Simulation summary

formula, symmetry, case, theory, calculated band gap [eV]
HfTi2O, -, "(100) thin film, slab thickness of about 9 Å, indexed in the ordered cell, Ti atoms nearest the surface replaced with Ge", HSEsol+SOC, 0.00
YAgS2, C2, "(100) surface, 6.6 Å film", HISS, 3.56
YPd2Si, P63/mmc, -, SCAN+rVV10, 0.00
KRuO3, "P2_1/c, #14", -, N12-SX, 2.18